Simulation summary

HSE06-D3(BJ) on r2SCAN+rVV10 geometries predicts that one C atom on a free-standing hexagonal BN monolayer with two adjacent atoms missing (remark: barely checked against measurements) has an energy relative to an adatom on the pristine sheet, at its deepest site of -8.58 eV.
rev-vdW-DF2 predicts that CH3CHOH adsorbed on Ru(0001) precovered with 9.8 O per nm² (1.02 nm² cell) (remark: this method missed its lab check on clean surfaces) has a formation energy relative to CH4(g), H2O(g) and H2(g) of 1.48 eV and a shift in adsorption energy vs. the clean surface (positive if weaker) of 0.26 eV.
rev-vdW-DF2//r2SCAN+rVV10 predicts that the reaction Ba* + 2 F* + 2 pyridine(g) → Ba vacancy + BaF2(py)2(g) (py = pyridine) at a top Ba atom (originally bonded to 7 F) on BaF2(111) surface (1.48 nm² surface cell) (remark: not checked against measurements) has an energy of the overall reaction per atom removed of 4.16 eV.
HSE06 on r2SCAN geometries gives a Zn atom (bonded to 4 O; to 5 O without the defect; 2.28 Å from the defect) at an O vacancy (charge +2; the missing O was bonded to 2 In and 1 Zn; nearest metals Zn at 2.3 Å, In at 2.3 Å, In at 2.8 Å, In at 3.1 Å and In at 3.2 Å) in a-In–Ga–Zn–O with cation ratio In:Ga:Zn = 2:1:3 (remark: such values missed their lab check; a learned potential made the glass) a nuclear quadrupole coupling constant C_Q of ⁶⁷Zn of 32.5 MHz.
PBEsol on r2SCAN+rVV10 geometries predicts that a short-circuited metal-insulator-metal stack (metal: Mo(110), insulator: wurtzite Al0.67Sc0.33N(0001)) (8 cation planes thick, ordered alloy with zigzag chains of the rarer cation, bcc Mo strained to fit the film, single domain, with Y in place of all the outermost cations at its top interface, polarized away from the top interface) (remark: not checked against measurements; carriers spilled into the film in r2SCAN+rVV10, so barriers and fields reflect a pinned band edge, not the interface) has an Ez in the film (+z along the out-of-plane polarization) of 10.0 MV/cm.
r2SCAN on r2SCAN+rVV10 geometries predicts that a C atom (bonded to H, O and 2 C) of intact adsorbed iPrOH on bare Al(111) slab (areal coverage of 0.91 per square nanometer) (remark: the hole is probably overscreened in this small cell) has a Q_Bader of C (final state, incl. core-hole charge) of -0.67 e and a change in adsorbate Bader electron population from the ground state to the core-hole state (overestimates electron transfer) of 0.49.
r2SCAN+rVV10//rev-vdW-DF2 predicts that chd adsorbed on Pt(111) (chd: 1,3-cyclohexadiene) (remark: the same calculation in rev-vdW-DF2 missed its lab check) has an adsorption energy (negative values indicate binding) of -2.92 eV and a formation energy relative to CH4(g) and H2(g) of 4.48 eV.
rev-vdW-DF2 predicts that AlH(CH3)_ad on the RhAl(110) facet terminated by both Al and Rh and already bearing F adatoms at an areal density of 11.9 nm⁻² (surface cell area 1.01 nm²) (remark: the surface itself rearranges; an adsorbed state may be short-lived; the layer has a lower arrangement that the search missed; may include a further rebuilding of the surface) has a q_Bader(ads) of 1.34 e, a work-function difference between the surface with and without the adsorbate of -0.56 eV and an ω_max of the adsorbate (harmonic) of 3038 cm⁻¹.
HSE06 on r2SCAN geometries predicts that β-Ga2O3 (C2/m) with Te on 4.17% of the Ga sites (1.6×10²¹ cm⁻³) (periodic array of neutral dopants, site beside 6 O, at the undoped r2SCAN lattice, site symmetry m, no spin-orbit coupling) (remark: not checked against measurements) has a calculated Eg (undoped host) of 4.149 eV.
harmonic transition-state theory on rev-vdW-DF2 gives the reaction Si2H6* + F* → SiH3SiH2* + HF* on Mo(321) precovered with 10.8 F per nm² (1.11 nm² cell) (remark: this method missed its lab check on clean surfaces' barriers; an adsorbed state may be short-lived; the barrier may be far too high, as the path may not begin at the reactant's lowest pose) a 300 °C reverse rate constant per site at unit coverages, log10(k/s⁻¹) of -0.7.
LDA gives a bilayer of GaSe-type In2SSe (S-In-In-Se from the bottom) on GaSe-type In2SSe (Se-In-In-S from the bottom) sliding from AbbA BaaB to AbbA CbbC stacking (stacking sequence read from the bottom up, capital letters denote anions) (remark: not checked against measurements; the LDA lacks long-range dispersion) an interlayer binding energy (in AbbA CbbC stacking) of 10.06 meV/Å².
LAK on r2SCAN geometries gives a Ga atom (bonded to 4 O; 3.64 Å from the defect) at an O vacancy (charge +2; the missing O was bonded to 3 In; nearest metals In at 2.2 Å, In at 2.4 Å, In at 2.7 Å, Ga at 2.8 Å and Zn at 3.3 Å) in a-In–Ga–Zn–O with cation ratio In:Ga:Zn = 2:3:1 (remark: such values missed their lab check; a learned potential made the glass) a ⁷¹Ga quadrupolar coupling constant C_Q of -13.4 MHz.
transition-state theory on HSE06-D3(BJ)//r2SCAN+rVV10 with a ωB97M-V cluster correction gives the reaction SiH3Cl(g) → SiH2Cl* + H* (dissociative adsorption) at the two atoms of the upper terrace's last dimer (bare Si and bare Si) on Si(001)-(2×1) with SB steps having rebonded edges and H passivation away from the reaction site (4.73 nm² surface cell) (remark: r2SCAN+rVV10 missed its lab check on barriers) a common logarithm of the barrier-crossing frequency per free site, in s⁻¹, from the gas at 1 Torr and 400 °C of 1.6, a common logarithm of the barrier-crossing frequency per free site, in s⁻¹, from the gas at 1 Torr and 600 °C of 1.7, a common logarithm of the barrier-crossing frequency per free site, in s⁻¹, from the gas at 1 Torr and 800 °C of 1.8, a common logarithm of the barrier-crossing frequency per free site, in s⁻¹, from the gas at 1 Torr and 1000 °C of 1.9, a log10(k/s⁻¹) from the adsorbed state at 400 °C of 8.6 and a log10(k/s⁻¹) from the adsorbed state at 600 °C of 9.1.
ωB97M-V//r2SCAN+rVV10 predicts that Zr(NEtMe)4 adsorbed on hydroxylated bixbyite In2O3(111), with 3.4 bridging OH per nm² (coverage 0.56 per nm², reacted: ZrC12H33N4 (with H from the surface, on O)) (remark: not checked against measurements; other products may be lower) has an adsorption energy of the reacted state relative to the gas-phase molecule (negative if exothermic) of -2.24 eV.
RPBE//r2SCAN+rVV10 gives the removal of one surface atom as SiO(g) on initially bare 4H-SiC(11-20) after adsorption of 0.9 O per nm² (1.07 nm² surface cell) (remark: not checked against measurements; a rebuilt layer, which a real surface needn't reach; an upper bound; this coverage is unstable against its neighbours, or a lower structure was missed) a ΔE_rem (minimum over sites found, any ligands supplied by the surface) of 3.87 eV.
r2SCAN+rVV10 gives the reaction Ti-O + NH3 → Ti-NH2 + H-O of one molecule with one Ti-O bond in amorphous-phase TiSi2O6 (transition state for attack on a representative 1.79 Å Ti–O bond, attacked Ti coordinated by 5 O, leaving O by 2 Ti at 120° to that bond) (remark: a learned potential made the glass; the attacked bond doesn't fully break; a higher saddle may lie on the way) a Bader atomic charge Q of the attacked titanium centre of 2.29 e, a Bader effective charge of the departing O atom of -1.22 e, a Bader charge on the N atom of the molecule of -1.32 e and a partial charge (Bader) on the transferred H of 0.64 e.
HISS gives H in an interstitial position paired with Zr-site Al (H_i–Al_Zr) in ZrHfO4 (space group Pc) (total magnetic moment 1 μB for q = -1 and 0 μB for q = -2, metastable configuration at q = -2) (remark: one charge is never the lowest (negative U); the host itself traps this carrier about as well; this method missed its lab check) a (−/2−) charge transition level above the VBM of 6.35 eV and a (−/2−) charge transition level below the CBM of 0.15 eV.
r2SCAN gives an In atom (bonded to 6 O; 2.87 Å from the defect) at interstitial H (charge +1; as a hydroxyl; nearest metals Zn at 2.3 Å, In at 2.5 Å, In at 2.6 Å, In at 2.8 Å and In at 2.9 Å) in amorphous In-Zn oxide (In:Zn = 1:2) (remark: not checked against measurements; a learned potential made the glass; without the cell's charged background, about 0.2 eV higher per unit of positive charge; with the core hole its sign may differ) an In 1s XPS binding energy shift (initial-state approximation) referenced to the mean of all In sites in the defect-free film of -0.24 eV and an In 1s binding energy shift without final-state effects, relative to the same atom in the absence of the defect of 0.08 eV.
HSE06-D3(BJ)//r2SCAN+rVV10 gives the reaction O-In(NMe2)2* + NH3 → O-In(NH2)(NMe2)* + HNMe2 (co-reactant's ligand exchange; following O-H* + In(NMe2)3 → O-In(NMe2)2* + HNMe2; the grafted In is bonded to one O and one OH of the surface) on α-cristobalite SiO2(101) slab with 4.9 single Si–OH groups per square nanometer of surface (1.63 nm² supercell) (remark: r2SCAN+rVV10 missed its lab check on barriers; a barrierless path may exist; a higher saddle may lie on the way; a lower path may exist; the saddle covers only a later part of the step; the saddle covers only part of the step; the starting surface has a lower form) a reverse activation energy relative to the adsorbed products of 0.09 eV.
RPBE gives Co-doped Σ7 (321)[-111] symmetric tilt grain boundary in fcc Ir (A = 0.83 nm² per solute) (remark: the same calculation in r2SCAN missed its lab check) an E_seg,min (from a bulk Ir substitutional site, negative if bound) of -0.05 eV.
r2SCAN gives an O atom (bonded to 3 In and 2 Zn; to 3 In without the defect; 3.49 Å from the defect) at an O vacancy with one H 4.1 Å away (charge -1; as H on metal; the missing O was bonded to 2 In and 2 Zn; the metals nearest to the vacant site are Zn at 1.6 Å, In at 1.8 Å, In at 2.5 Å, In at 3.1 Å and Zn at 3.3 Å) in amorphous In-Zn oxide (In:Zn = 1:1) (remark: not checked against measurements; a learned potential made the glass; metals trap two of the electrons, and in HSE06 such forms are almost never as stable as charge +1; without the cell's charged background, about 0.2 eV higher per unit of positive charge; with the core hole its sign may differ) an O 1s XPS binding energy shift (initial-state approximation) referenced to the mean of all O sites in the defect-free film of -0.67 eV and an O 1s binding energy shift without final-state effects, relative to the same atom in the absence of the defect of -0.21 eV.
r2SCAN gives the recoil ejection of TiCl from the surface of initially bare TiN(100), then modified (added Cl: 2.8 per nm²) (kick along the outward normal to the group TiCl as a whole, which has 5 Ti-N bonds to the surface and whose Ti lies 2.31 Å below the highest atom, 0.71 nm² cell at 0 K) a ⟨d(Ti-N)⟩ to the surface before the kick of 2.16 Å, a r(Ti–Cl) within the group, before the kick of 2.31 Å, a summed Bader atomic charges of the moiety before the momentum kick of 1.24 e, a Bader charge on the kicked Ti atom before the kick of 1.90 e and an average Bader charge on the bonded N neighbours prior to recoil of -1.70 e.
DD-r2SCAN predicts that Ga-site Mo (Mo_Ga) in zinc-blende GaAs (total magnetization (μB): 1 for q = 0, 0 for q = -1) (remark: the spin is unsure) has a total mass-weighted distortion ΔQ (0/-1) of 1.03 amu^½ Å and a largest shift in atomic position between the relaxed 0 and -1 charge states of 0.04 Å.
dielectric-dependent range-separated hybrid r2SCAN predicts that free-standing h-BN monolayer with an Fe adatom (remark: such values missed their lab check) has a (+/0) charge transition level above the VBM of 2.69 eV, a (+1/0) charge transition level relative to the vacuum level of -5.16 eV, a (0/−) charge transition level above the VBM of 6.50 eV and a (0/-1) charge transition level relative to the vacuum level of -1.35 eV.
LAK on r2SCAN geometries predicts that cubic BN (F-43m) doped with Ge on 3.12% of the N sites (2.7×10²¹ cm⁻³) (ordered neutral dopants, r2SCAN lattice parameters of the pristine host, site symmetry 3m, spin-orbit coupling neglected) (remark: not checked against measurements; another form is close in energy, and other methods may prefer it) has a calculated mean energy of the second-lowest minority-spin Ge p level in the gap (above the valence band edge) of 3.24 eV, a calculated bottom of the second-lowest minority-spin Ge p level in the gap (above the valence band edge) of 2.97 eV, a calculated top of the second-lowest minority-spin Ge p level in the gap (above the valence band edge) of 3.46 eV, a filling of the second-lowest minority-spin Ge p level in the gap of 0.0 % and a share on Ge of the second-lowest minority-spin Ge p level in the gap of 35 %.
r2SCAN predicts that Cu migration along the N-terminated Ir(111)/TiN(111) coincidence interface (coincidence-site match of 16:13 surface cells, θ = 13.9°, TiN strain 0.8%, 0.8%) (remark: this method missed its lab check; an idealized interface) has an activation energy for diffusion along [-101] (including any defect formation energy) of 1.69 eV, an activation energy for diffusion along [1-21] (including any defect formation energy) of 1.69 eV, an activation energy difference relative to bulk diffusion, along the easiest direction of -2.33 eV and a lowest grain-boundary diffusion activation energy relative to bulk, including the segregation energy of -3.25 eV.
r2SCAN gives O-site F (F_O) in hexagonal GeO2 (total magnetization (μB): 0 for q = +1, 1 for q = 0) (remark: one charge is never the lowest (negative U); from an extrapolated curve; such values missed their lab check) a relaxation energy in charge state 0, from the equilibrium geometry of charge state +1 of 1.60 eV.
r2SCAN+rVV10 predicts that a (111) superlattice of perovskite SrTiO3 and BaZrO3 (1 and 1 cation planes in turn, stress-free, space group I-4) (remark: not checked against measurements; its symmetry isn't settled) has a Ba effective coordination number of 11.8, a greatest distance of any Ba atom from its ideal site of 0.00 Å, an average Zr bond length of 2.089 Å, a minimum bond length around Zr of 2.089 Å, a Zr effective coordination number of 6 and a greatest distance of any Zr atom from its ideal site of 0.00 Å.
RPBE//r2SCAN+rVV10 gives the etch step (*N)2(*NH)Sn(NH2) + HF(g) → (*N)2(*NH)SnF + NH3(g) (HF replacing NH2; Sn in place of the reacting Si atom) on β-Si3N4(0001) with NH2 and NH coverages of 6.0 and 6.0 nm⁻² (1.50 nm² surface cell) (remark: not checked against measurements) a pre-reaction adsorption energy (negative = favorable) of -0.57 eV, a ΔE_rxn with reactants and products at infinite separation of -0.82 eV, a ΔE_rxn from isolated reactants to adsorbed products (before desorption) of -0.57 eV and a desorption energy E_des of the volatile product of -0.25 eV.
r2SCAN+rVV10 predicts that the band of the skeletal bend at Si bonded to four O (mixed with the skeletal bend at O bonded to C and Si; rock of CH3 bonded to C; the higher in wavenumber of 2 such; one mode per cell) at the reacting site after the step O-H* + Si(OEt)4 → O-Si(OEt)3* + EtOH on amorphous InGaZnO4 with 6.9 OH per nm² (1.2 nm² cell) (remark: such values missed their lab check in r2SCAN+rVV10; one small patch, and a learned potential made the glass; the product may have lower forms) has a harmonic vibrational frequency of 493 cm⁻¹ and a harmonic band position after H → D exchange of 456 cm⁻¹.
r2SCAN+rVV10 gives Pca2₁ HfO2 with 3.12% Sr on cation sites, compensated by vacancies on 1.56% of O sites (ε = +2% (biaxial), (001) film, Hf31SrO63 SQS supercell, uniform P reversal along the tetragonal-mediated path) (remark: the tetragonal structure is no minimum here, so the path may pass by others) a V‡ per cation site of 34.50 Å^3 and a calculated bandgap (at the transition state) of 4.6 eV.
r2SCAN predicts that N on O's site in MgO (space group Fm-3m) (charge +4, Cs symmetry, local vibrational mode: the 4th highest of 4, mainly a stretch of Mg-N) (remark: may lie within the host's longitudinal optical band) has a fraction of the mode's kinetic energy on a Mg atom 1.96 Å from the defect's N atom of 0.27, a kinetic energy distribution (KED) fraction for the N atom in the defect of 0.25, a normalized kinetic energy distribution (KED) weight of the O atom contributing most to the mode out of 3 nearby of 0.12, a fraction of the mode's kinetic energy on a nearby O atom (2nd largest contribution among 3 such atoms) of 0.10, a normalised kinetic energy distribution (KED) weight of the O atom contributing 3rd most to the mode out of 3 nearby of 0.03 and an angle of the mode eigenvector to a ⟨111⟩ axis at the defect's nitrogen atom of 2 deg.